DFT results

The band of the symmetric Si-O stretch of OH bonded to Si (2 modes per cell) at the reacting site before the step O-H* + HfCl4 → O-HfCl3* + HCl on α-quartz SiO2(0001) with 9.7 geminal silanols per nm² (1.4 nm² cell) was studied in GGA-PBEsol (remark: not checked against measurements; less sure, as it couples to atoms that were held), where its I_IR per cell (E ⊥ surface) equals 110 km/mol.